Crystal, Space group, Theory, CBM effective mass [m_0]
tetragonal Sc2VPO8, #119, r2SCAN, 1.63
trigonal Al5InP2As4, #156, SCAN, 0.33